First-principles data

Cu$_{2}$ZnZrS$_{2}$Te$_{2}$ (Fmm2), at 4 GPa; AM05; volume per atom: 20.8 Å^3/atom